Simulation summary

r2SCAN meta-GGA gives a neutral vacancy on the Ga sublattice (V_Ga) (site 5 of 5) in Ga5 In1 N6 (No. 156) (supercell of 36 atoms) a calculated widest gap near the Fermi level of 0.303 eV and a calculated gap between filled and empty levels of 0.111 eV.
GFN1-xTB (tight binding) gives Te replacing I (Te_I) in Ag1 Cu3 I4 (No. 215) (with 12.5% tellurium) a calculated widest gap near the Fermi level of 2.483 eV and a calculated gap between filled and empty levels of 0.000 eV.
rSCAN predicts that Al5 Ga1 In3 N9 (No. 143) (long dopant–dopant distance) has a calculated widest gap near the Fermi level of 0.874 eV and a calculated gap between filled and empty levels of 0.874 eV.
PW91 gives a neutral Si vacancy (site 3 of 3) in Si5P6O25 (R-3) (36-atom cell) a calculated widest gap near the Fermi level of 5.177 eV and a calculated gap between filled and empty levels of 0.000 eV.
DFT (PBE) gives strontium nitride chloride (No. 166) (with +1% equibiaxial strain applied parallel to (0001)) a calculated widest gap near the Fermi level of 1.871 eV and a calculated gap between filled and empty levels of 1.871 eV.
HSE06 hybrid DFT predicts that an atomically thin sheet of Bi1 Sb2 Sc1 Te6 has a calculated widest gap near the Fermi level of 1.248 eV and a calculated gap between filled and empty levels of 1.248 eV.
r²SCAN+D3(BJ) gives N substituting for O (site 1 of 3) in InAlO3 (R3m) (8.33% N) a calculated widest gap near the Fermi level of 1.727 eV and a calculated gap between filled and empty levels of 0.516 eV.
HSE06@PBE gives neutral Zr on the Hf site (Zr_Hf) (site 2 of 2) in ordered Hf0.75Zr0.25O2 (No. 38) (supercell of 24 atoms) a calculated widest gap near the Fermi level of 6.329 eV and a calculated gap between filled and empty levels of 6.329 eV.
r2SCAN meta-GGA gives B replacing Si (B_Si) (site 4 of 4) in ordered Sn0.1Si0.4Ge0.5 (No. 8) (sublattice concentration 1/12) a calculated widest gap near the Fermi level of 0.497 eV and a calculated gap between filled and empty levels of 0.000 eV.
PBE+D3(BJ) predicts that a neutral vacancy on the Bi sublattice (V_Bi) in Bi1 Sb1 Te3 (No. 160) (supercell of 35 atoms) has a calculated widest gap near the Fermi level of 0.349 eV and a calculated gap between filled and empty levels of 0.000 eV.
DFT-LDA gives S substituting for I in K3ClI2 (P-3m1) (1 in 8) a calculated widest gap near the Fermi level of 3.170 eV and a calculated gap between filled and empty levels of 0.000 eV.
DFT (PBE) predicts that a neutral O interstitial in Zn2SSe (P3m1) (36-atom cell) has a calculated widest gap near the Fermi level of 1.475 eV and a calculated gap between filled and empty levels of 1.475 eV.
HSE06@PBE predicts that Sb substituting for Ge in Na2GeO3 (Cm) (1 in 6) has a calculated widest gap near the Fermi level of 2.605 eV, a calculated gap between filled and empty levels of 1.179 eV, a net spin moment of the cell of 1 μB and a largest spin moment on one atom of 0.152 μB.
DFT-LDA gives Nb replacing Zr (Nb_Zr) in ordered Hf0.5Zr0.5S2 (No. 164) (sublattice concentration 1/9) a calculated widest gap near the Fermi level of 0.375 eV and a calculated gap between filled and empty levels of 0.000 eV.
B3LYP gives a neutral vacancy on the O sublattice (V_O) in Ag1 Cs1 O1 (No. 139) (supercell of 36 atoms) a calculated widest gap near the Fermi level of 2.566 eV and a calculated gap between filled and empty levels of 2.566 eV.
DFT (PBEsol) predicts that S replacing N (S_N) (next to 2 Ge and 1 Si) in Ge1 N2 O1 Si1 (No. 4) (with 25% sulfur) has a calculated widest gap near the Fermi level of 1.656 eV and a calculated gap between filled and empty levels of 0.000 eV.
PBE0 predicts that C4 Si3 Ti1 (No. 25) has a calculated widest gap near the Fermi level of 2.884 eV and a calculated gap between filled and empty levels of 2.884 eV.
DFT (PBE) gives Al4Te2SeS (Pm) a calculated widest gap near the Fermi level of 1.495 eV and a calculated gap between filled and empty levels of 1.495 eV.
DFT-LDA gives Sb replacing Sn (Sb_Sn) in ordered Sn0.5Ge0.5O2 (No. 109) (with 25% antimony) a calculated widest gap near the Fermi level of 0.589 eV and a calculated gap between filled and empty levels of 0.000 eV.
DFT-LDA predicts that Y replacing Th (Y_Th) in zircon-type thorium orthosilicate (sublattice concentration 1/8) has a calculated widest gap near the Fermi level of 4.970 eV and a calculated gap between filled and empty levels of 0.000 eV.
HSE06@PBE gives O replacing N (O_N) (site 3 of 8) in N4 Si2 Zr1 (No. 6) (with 6.25% oxygen) a calculated widest gap near the Fermi level of 1.686 eV, a calculated gap between filled and empty levels of 1.359 eV, a net spin moment of the cell of 1 μB and a largest spin moment on one atom of 0.221 μB.
HSE03 gives ordered Ge1.5Si1.5N4 (No. 9) a calculated widest gap near the Fermi level of 4.616 eV and a calculated gap between filled and empty levels of 4.616 eV.
DFT (PBE) gives AlBN2 (P-4m2) a calculated widest gap near the Fermi level of 3.053 eV and a calculated gap between filled and empty levels of 3.053 eV.
DFT (PBE) gives a neutral vacancy on the O sublattice (V_O) in In2 Mo1 O6 (No. 162) (supercell of 27 atoms) a calculated widest gap near the Fermi level of 1.295 eV and a calculated gap between filled and empty levels of 1.295 eV.